DFT results

Zn2GaAl3O8 in Cm, (001) plane strained biaxially by +1.5%, remaining dimensions unchanged by DFT-PBE => average distance from each atom to its closest neighbor 1.940 angstrom, d_min(Al–first shell) 1.769 angstrom, distance from Al to its farthest first-shell neighbor 2.064 angstrom
ordered Sn0.5Ge0.5Se2, 2D sheet by PBE+D3 => computed direct gap Eg,dir 0.421 eV
ordered TiSi0.5Ge0.5 in Pmmm, biaxially strained by +1.5% in the (001) plane by DFT-PBE => density of states within about 0.2 eV of the Fermi energy 0.600 states/eV per atom, average band velocity magnitude at EF 3.808 10⁵ m/s, strain energy 4.193 meV atom⁻¹, mean biaxial stress (tension positive) 2.510 GPa
V3WO8 in P1, lattice parameters set to Hf3WO8 values by HSE03 => computed band gap Eg 1.1 eV